Calculated properties

## amorphous In-Ga-Zn oxide (In:Ga:Zn = 2:1:1), Zn atom (neighbours O at 1.88, 1.95, 1.97 and 2.00 Å; nearest metal In at 3.03 Å), defect-free, quenched sample 4
LAK ΔSCF on r2SCAN geometries results
remark: not checked against measurements; a learned potential made the glass
zinc 2p core-level binding energy minus its mean value in the film without defects: -0.50 eV

## 180° (010) wall between ferroelectric domains of Pca21 orthorhombic Hf<sub>0.929</sub>La<sub>0.036</sub>Ta<sub>0.036</sub>O<sub>2</sub>, with the tetragonal pattern reversed and the polar layers in register, which is locally Pbca, one random arrangement of 168 sites
r2SCAN+rVV10 results
remark: not checked against measurements; its three steps pass no Ta
mean barrier for the wall to move one step, held flat (with oxygen crossing the cation plane): 286 mJ/m²

## gas-phase ion-pair formation e⁻ + Te(iPr) → Te⁻ + iPr⁺ + e⁻
PBE0-D3(BJ)//ωB97X-D3(BJ) results
remark: not checked against measurements; a structure keeps a stray imaginary mode
thermochemical threshold at 0 K: 7.52 eV

## the reaction TiCpCl* → TiCl* + (Cp)* on N/Ti-terminated TiN(100)
rev-vdW-DF2 results
remark: this method missed its lab check
forward barrier E<sub>a</sub>,fwd, referenced to the adsorbed reactant: 2.13 eV

## amorphous Al<sub>2</sub>O<sub>3</sub> surface bearing 7.2 OH groups per nm², reaction O-H* + B2H6 → O-B2H5* + H2, 1.11 nm² cell, gas at 10 Pa
transition-state theory on r2SCAN+rVV10 results
remark: this method missed its lab check on sticking probabilities; a higher saddle may lie on the way; one patch of a glass that a learned potential made; other bonds change too; the slab has a lower form
log k<sub>b</sub> (base 10, backward reaction, s⁻¹) at 250 °C: 0.5
log10 of the fraction of impinging molecules that react at 250 °C: -6.0

## *MoBr<sub>2</sub> → *MoBr + *Br over Mo(111)
rev-vdW-DF2 results
remark: this method puts whole depositions too far uphill
reaction energy for separately adsorbed reactants and products: -0.14 eV

## bare Cu(111), reaction [C6H6N]* + Hf(OtBu)4 → OtBu* + [C6H6N]Hf(OtBu)3 (Hf(OtBu)4 = tetrakis(tert-butoxo)hafnium) at a full inhibitor layer of aniline (bound by aniline → C6H6N* + ½ H2; 5.4 per nm²), less one molecule per cell,, 1.48 nm² cell
r2SCAN+rVV10 results
remark: not checked against measurements; a higher saddle may lie on the way; a surface atom is drawn up, over an unknown barrier; an inhibitor lifts off the surface, over an unknown barrier; an unconfirmed saddle
energy of the transition state with respect to the separated reactants: 2.29 eV
transition-state energy relative to the adsorbed state: 3.13 eV

## α-TeO2 [P41212], C on O's site
HSE results
remark: this charge state isn't settled
C–Te nearest-neighbour bond length for charge -2: 2.04 angstrom
C off-site displacement, q = -2: 0.40 angstrom

## amorphous Ga<sub>2</sub>O<sub>3</sub> (a-Ga<sub>2</sub>O<sub>3</sub>), Ga atom (bonded to 4 O; 3.94 Å from the defect) at interstitial H (charge -1; as H on metal; nearest metals Ga at 1.6 Å, Ga at 1.7 Å, Ga at 2.5 Å, Ga at 2.6 Å and Ga at 3.2 Å)
r²SCAN results
remark: such values missed their lab check; a learned potential made the glass; usually not the lowest form at this charge
⁷¹Ga C_Q: 17.9 MHz
η<sub>Q</sub>: 0.78

## zinc-blende GeSi [F-43m], interstitial F, ordered model, charge -1, no free-carrier scattering, 1e20 defects/cm³
PBEsol (partly with r2SCAN force constants) + T-matrix and Boltzmann transport results
remark: the same calculation in r2SCAN missed its lab check on dopants that give free carriers; the real, disordered material conducts heat much less well
κ<sub>L</sub> (300 K, massless defect, IFC perturbation only): 77.6 W/m·K

## rutile SnO2 [P42/mnm], W migration by the vacancy mechanism, path: the lowest for long-range travel along one line, on Sn's site, paired with a vacancy of Sn, charge -2
r²SCAN results
remark: not checked against measurements
migration barrier: 3.99 eV
activation volume for migration (positive when the barrier increases with pressure): 1.3 Å³
∂E<sub>m</sub>/∂ε<sub>biax</sub> in the (001) plane, tensile strain positive: -59 meV/%
smallest signed change in migration barrier per unit tensile strain over all orientations, uniaxial stress along [100]: -118 meV/%
maximum strain derivative of the migration barrier over orientations, uniaxial stress along [100] (tensile strain positive): 95 meV/%

## indium zinc oxide (amorphous, 1 In per 2 Zn), Zn atom (neighbours O at 1.98, 2.02, 2.03 and 2.26 Å; H at 1.71 Å; nearest metal Zn at 3.05 Å; 1.71 Å from the defect) at an O vacancy holding two H (charge +1; as two H on metals; the missing O was bonded to 1 In and 3 Zn; nearest metals Zn at 1.7 Å, In at 1.9 Å, Zn at 2.2 Å, Zn at 2.7 Å and In at 3.2 Å)
HSE06 on r2SCAN geometries results
remark: a learned potential made the glass; the isotropic part lacks core polarization; this form is never the stable one in HSE06
⁶⁷Zn isotropic hyperfine parameter A<sub>iso</sub>: -8.5 MHz
smallest-magnitude principal value of the ⁶⁷Zn hyperfine tensor: 2.1 MHz
intermediate-magnitude principal value of the ⁶⁷Zn hyperfine tensor: -11.9 MHz
⁶⁷Zn hyperfine principal value (largest in magnitude): -15.7 MHz